Relaxed structures from a DFT study of the aqueous oxidation of the Ge-H bond of GeH(GeH3)2-H (a cluster model of germanium) by Br2; 3 further explicit waters, one-step oxidation

They can include metastable forms and fragments. Learned potentials proposed many of the starting structures.

The reactants' complex (2 Br, 3 Ge, 14 H and 3 O atoms, singlet), relaxed in B3LYP-D4 in a continuum of water:
22
pbc="F F F"
Ge -0.232 2.245 0.958
Ge -0.58 -0.094 1.566
Ge 1.301 -1.243 2.608
H -1.909 -0.335 2.312
Br -1.202 -2.528 -0.655
Br -1.666 -4.625 -1.881
O 2.05 -0.279 -1.121
O 0.011 0.393 -2.874
O -2.565 0.943 -2.024
H 1.015 2.367 0.066
H -1.461 2.805 0.22
H -0.011 3.036 2.262
H -0.816 -0.832 0.142
H 1.489 -0.692 4.034
H 2.579 -0.99 1.789
H 1.022 -2.756 2.674
H 2.031 0.344 -0.377
H 1.983 -1.15 -0.699
H 0.378 1.151 -3.354
H 0.713 0.14 -2.229
H -2.504 1.348 -1.146
H -1.629 0.752 -2.27

The products' complex (2 Br, 3 Ge, 14 H and 3 O atoms, singlet), relaxed in B3LYP-D4 in a continuum of water:
22
pbc="F F F"
Ge -3.068 0.313 -0.726
Ge -1.456 -1.326 -1.547
Ge 0.306 -2.14 -0.056
H 0.574 1.363 -1.486
Br -0.279 -0.149 -3.318
Br 3.997 1.465 -0.031
O 0.007 1.216 1.507
O 2.163 0.273 2.389
O 0.844 1.938 -0.745
H -4.093 0.611 -1.835
H -3.782 -0.264 0.51
H -2.324 1.604 -0.346
H -2.131 -2.463 -2.344
H -0.178 -2.033 1.401
H 1.563 -1.281 -0.258
H 0.613 -3.611 -0.395
H 0.866 0.774 1.924
H -0.688 0.536 1.45
H 2.164 -0.697 2.332
H 2.802 0.573 1.691
H 1.821 1.8 -0.645
H 0.278 1.498 0.529
